Calculated properties

Q: What does rev-vdW-DF2//r2SCAN+rVV10 give for F2 adsorbed on silanol-terminated α-cristobalite SiO2(101), 4.9 single (non-geminal) silanols per nm² (coverage 0.61 per nm², reacted: split into F (on Si) and OHF (with OH from the surface, unbound), 1 F-F bond opened) (remark: the same calculation in r2SCAN+rVV10 missed its lab check; other products may be lower)?
A: The energy of reactive adsorption from the gas phase, negative for exothermic adsorption is -2.09 eV.

Q: What does vdW-DF2 give for trimethylchlorosilane (TMCS) on a bare (100)-oriented TiN substrate (coverage 0.86 per nm², reacted: split into SiC3H9 (on N and Ti) and Cl (on Ti), 1 Si-Cl bond opened) (remark: the same calculation in r2SCAN+rVV10 missed its lab check; other products may be lower)?
A: The energy of reactive adsorption from the gas phase, negative for exothermic adsorption is -0.92 eV.

Q: What does ωB97M-V//r2SCAN+rVV10 give for H2O/m-HfO2(001) (clean surface) (coverage 0.95 per nm², reacted: split into OH (on Hf) and H (on O), 1 O-H bond opened) (remark: the surface is metastable, as it has a lower form; other products may be lower)?
A: The energy of reactive adsorption from the gas phase, negative for exothermic adsorption is -2.63 eV.

Q: What does HSE06-D3//r2SCAN+rVV10 give for AlMe3 on F-terminated Si(100)-(2×1) with one F per dimer atom (coverage 0.85 per nm², reacted: split into AlC2H6F (with F from the surface, on F) and CH3 (on Si), 1 Al-C bond opened) (remark: not checked against measurements; counts from the monomer, though the vapour can be largely dimers; other products may be lower)?
A: The energy of reactive adsorption from the gas phase, negative for exothermic adsorption is -2.25 eV.